Simulation summary

TiN(111), with a full layer of O in the places of the next N, and H on one O in three versus amorphous SiO2 with 4.1 OH per nm², initial uptake of tricarbonyl(trimethylenemethane)ruthenium with no inhibitor, precursor at 10 Pa / transition-state theory on rev-vdW-DF2//r2SCAN+rVV10 (no better than guessing on published processes) (remark: this method missed its lab check on sticking probabilities; first steps on ideal surfaces, not a film's selectivity; one patch of a glass that a learned potential made; the limits are for a further step that takes 1 s or no time; the reference surface relaxed to a lower form; the slab has a lower form; this approach missed its lab check on selectivity; uptake on oxidised TiN may be too low) / lower limit of log10 of the uptake rate on oxidised TiN over that on SiO<sub>2</sub> at 250 °C: -6.4 / lower limit of log10 of the uptake rate on oxidised TiN over that on SiO<sub>2</sub> at 350 °C: -7.0 / upper estimate of the log10 relative uptake rate, surface-oxidized TiN versus SiO<sub>2</sub>, at 250 °C: -4.0 / upper estimate of the log10 relative uptake rate, surface-oxidized TiN versus SiO<sub>2</sub>, at 350 °C: -0.8